First-principles data

| formula | system | functional | remark | electric quadrupole coupling constant C_Q of the ²H nucleus [MHz] | quadrupolar asymmetry |
|---|---|---|---|---|---|
| amorphous InGaZnO4 of low density (5.53 g/cm³) | H atom (neighbours Zn at 1.72 Å (which has 3 O), In at 1.96 Å (4 O); nearest O at 2.44 and 2.46 Å) at an O vacancy with one H 2.2 Å away (charge -1; as H on metal; the missing O was bonded to 2 In and 1 Ga; the metals nearest to the vacant site are In at 1.4 Å, In at 1.9 Å, Ga at 2.9 Å, Zn at 3.0 Å and Ga at 3.1 Å) | r²SCAN | such values missed their lab check, which had only other elements; a learned potential made the glass; it may ionize in a larger cell; metals trap two of the electrons, and in HSE06 such forms are almost never as stable as charge +1 | -0.035 | 0.70 |
| amorphous In-Zn-O with In:Zn = 2:1 | H atom (of a hydroxyl; nearest O at 1.000 and 2.70 Å; its O has Zn at 2.03 Å (which has 4 O), In at 2.17 Å (6 O), In at 2.40 Å (6 O); H at 1.49 Å) at two interstitial H from a split H2 (charge 0; as one H on metal and a hydroxyl; the metals nearest to either H are Zn at 1.6 Å, Zn at 2.4 Å, In at 2.5 Å, Zn at 2.6 Å and In at 2.7 Å) | r²SCAN | such values missed their lab check, which had only other elements; a learned potential made the glass | 0.203 | 0.04 |
| amorphous phase of In-Ga-Zn-O with 2:3:1 cation stoichiometry | H atom (of a hydroxyl; nearest O at 0.989 and 1.81 Å; its O has In at 2.22 Å (which has 6 O), In at 2.23 Å (6 O), In at 2.27 Å (6 O)) at interstitial H (charge -1; as a hydroxyl; nearest metals In at 2.6 Å, In at 2.7 Å, In at 2.7 Å, In at 2.8 Å and In at 2.9 Å) | r²SCAN | such values missed their lab check, which had only other elements; a learned potential made the glass; it may ionize in a larger cell; metals trap two of the electrons, and in HSE06 such forms are almost never as stable as charge +1; includes a lasting rearrangement of the glass | 0.220 | 0.04 |
| amorphous In-Ga-O with In:Ga = 1:5 | H atom (neighbours Ga at 1.62 Å (which has 4 O), Ga at 1.89 Å (4 O); nearest O at 2.48 and 2.63 Å) at an O vacancy with one H 3.2 Å away (charge -1; as H on metal; the missing O was bonded to 3 Ga; the metals nearest to the vacant site are Ga at 1.6 Å, In at 1.8 Å, Ga at 2.1 Å, Ga at 3.1 Å and Ga at 3.4 Å) | HSE06 on r²SCAN geometries | such values missed their lab check, which had only other elements; a learned potential made the glass; metals trap two of the electrons, and in HSE06 such forms are almost never as stable as charge +1 | 0.093 | 0.04 |
| amorphous In-Ga-O with In:Ga = 2:1 | H atom (of a hydroxyl; nearest O at 0.971 and 2.42 Å; its O has In at 2.22 Å (which has 5 O), Ga at 2.22 Å (6 O), In at 2.43 Å (6 O)) at interstitial H (charge +1; as a hydroxyl; nearest metals In at 2.6 Å, Ga at 2.6 Å, In at 2.7 Å, In at 2.8 Å and In at 3.5 Å) | r²SCAN | such values missed their lab check, which had only other elements; a learned potential made the glass | 0.287 | 0.01 |
| amorphous In-Ga-Zn oxide (In:Ga:Zn = 3:1:2) | H atom (of a hydroxyl; nearest O at 0.993 and 1.72 Å; its O has Zn at 1.92 Å (which has 4 O), In at 2.18 Å (7 O), In at 2.57 Å (6 O)) at an O vacancy holding two H (charge +2; as one H on metal and a hydroxyl; the missing O was bonded to 1 In and 2 Zn; nearest metals Zn at 1.9 Å, Zn at 2.0 Å, In at 2.1 Å, In at 3.3 Å and Ga at 3.4 Å) | HSE06 on r²SCAN geometries | such values missed their lab check, which had only other elements; a learned potential made the glass | 0.208 | 0.08 |
| amorphous In-Ga-O with In:Ga = 1:2 | H atom (of a hydroxyl; nearest O at 1.008 and 1.63 Å; its O has Ga at 1.87 Å (which has 4 O), Ga at 2.20 Å (5 O), Ga at 2.31 Å (5 O)) at interstitial H (charge +1; as a hydroxyl; nearest metals Ga at 2.2 Å, Ga at 2.4 Å, Ga at 2.7 Å, Ga at 2.7 Å and Ga at 2.8 Å) | HSE06 on r²SCAN geometries | such values missed their lab check, which had only other elements; a learned potential made the glass; includes a lasting rearrangement of the glass | 0.175 | 0.12 |
| amorphous In-Ga-Zn oxide (In:Ga:Zn = 5:1:6) | H atom (of a hydroxyl; nearest O at 1.016 and 1.51 Å; its O has Zn at 2.07 Å (which has 4 O), In at 2.22 Å (6 O), In at 2.35 Å (6 O)) at interstitial H (charge -1; as a hydroxyl; nearest metals Zn at 2.2 Å, Zn at 2.4 Å, In at 2.5 Å, Zn at 2.7 Å and In at 2.7 Å) | r²SCAN | such values missed their lab check, which had only other elements; a learned potential made the glass; it may ionize in a larger cell; metals trap two of the electrons, and in HSE06 such forms are almost never as stable as charge +1 | 0.155 | 0.08 |
| amorphous phase of In-Ga-Zn-O with 3:2:1 cation stoichiometry | H atom (of a hydroxyl; nearest O at 0.969 and 2.27 Å; its O has Ga at 1.88 Å (which has 4 O), Zn at 2.07 Å (5 O)) at interstitial H (charge +1; as a hydroxyl; nearest metals Ga at 2.4 Å, Zn at 2.5 Å, Ga at 2.8 Å, Zn at 2.9 Å and Ga at 3.1 Å) | HSE06 on r²SCAN geometries | such values missed their lab check, which had only other elements; a learned potential made the glass | 0.291 | 0.05 |
| amorphous Ga-Zn-O with Ga:Zn = 1:1 | H atom (neighbours Ga at 1.71 Å (which has 3 O), Ga at 1.80 Å (3 O); nearest O at 2.77 and 2.83 Å) at an O vacancy holding two H (charge +2; as one H on metal and a hydroxyl; the missing O was bonded to 2 Ga and 1 Zn; nearest metals Ga at 1.9 Å, Ga at 1.9 Å, Ga at 3.5 Å, Zn at 3.8 Å and Ga at 3.8 Å) | LAK on r²SCAN geometries | such values missed their lab check, which had only other elements; a learned potential made the glass; includes a lasting rearrangement of the glass | 0.068 | 0.26 |
| amorphous In-Zn oxide (In:Zn = 1:1) | H atom (of a hydroxyl; nearest O at 1.010 and 1.53 Å; its O has In at 2.07 Å (which has 5 O), In at 2.30 Å (6 O), In at 2.47 Å (6 O)) at interstitial H (charge +1; as a hydroxyl; nearest metals In at 2.6 Å, Zn at 2.6 Å, In at 2.6 Å, In at 2.7 Å and In at 3.2 Å) | LAK on r²SCAN geometries | such values missed their lab check, which had only other elements; a learned potential made the glass | 0.161 | 0.11 |
| amorphous In-Ga-Zn oxide (In:Ga:Zn = 10:1:1) | H atom (neighbours In at 1.87 Å (which has 4 O), In at 2.00 Å (4 O); nearest O at 2.88 and 2.88 Å) at an O vacancy holding one H (charge +1; as H on metal; the missing O was bonded to 3 In and 1 Zn; nearest metals In at 2.2 Å, In at 2.3 Å, Zn at 2.7 Å, In at 2.7 Å and Zn at 3.6 Å) | HSE06 on r²SCAN geometries | such values missed their lab check, which had only other elements; a learned potential made the glass | 0.060 | 0.16 |
| amorphous Ga-Zn oxide (Ga:Zn = 5:1) | H atom (of a hydroxyl; nearest O at 1.054 and 1.44 Å; its O has Ga at 1.83 Å (which has 4 O), Ga at 1.92 Å (3 O)) at interstitial H (charge -1; as a hydroxyl; nearest metals Ga at 2.3 Å, Ga at 2.4 Å, Ga at 2.6 Å, Ga at 2.7 Å and Zn at 3.1 Å) | r²SCAN | such values missed their lab check, which had only other elements; a learned potential made the glass; metals trap two of the electrons | 0.100 | 0.22 |
| amorphous Ga-Zn-O with Ga:Zn = 1:2 | H atom (neighbours Zn at 1.66 Å (which has 3 O), Zn at 1.69 Å (3 O); nearest O at 2.62 and 2.68 Å) at an O vacancy holding two H (charge 0; as two H on metals; the missing O was bonded to 1 Ga and 3 Zn; nearest metals Ga at 1.7 Å, Zn at 2.2 Å, Zn at 2.4 Å, Zn at 2.5 Å and Zn at 3.3 Å) | HSE06 on r²SCAN geometries | such values missed their lab check, which had only other elements; a learned potential made the glass; includes a lasting rearrangement of the glass | -0.044 | 0.81 |
| amorphous phase of In-Ga-Zn-O with 2:1:3 cation stoichiometry | H atom (neighbours In at 1.90 Å (which has 5 O), In at 2.00 Å (5 O); nearest O at 2.71 and 2.72 Å) at an O vacancy holding one H (charge -1; as H on metal; the missing O was bonded to 2 In and 2 Zn; nearest metals In at 2.2 Å, In at 2.3 Å, Zn at 2.4 Å, Ga at 2.9 Å and Zn at 3.0 Å) | LAK on r²SCAN geometries | such values missed their lab check, which had only other elements; a learned potential made the glass; it may ionize in a larger cell; metals trap two of the electrons, and in HSE06 such forms are almost never as stable as charge +1 | 0.036 | 0.69 |
| amorphous Ga-Zn-O with Ga:Zn = 2:1 | H atom (neighbours Ga at 1.61 Å (which has 4 O), Zn at 2.11 Å (4 O); nearest O at 2.38 and 2.47 Å) at interstitial H (charge -1; as H on metal; nearest metals Ga at 1.6 Å, Zn at 2.1 Å, Ga at 2.3 Å, Ga at 2.9 Å and Ga at 3.1 Å) | HSE06 on r²SCAN geometries | such values missed their lab check, which had only other elements; a learned potential made the glass; usually not the lowest form at this charge; includes a lasting rearrangement of the glass | 0.065 | 0.25 |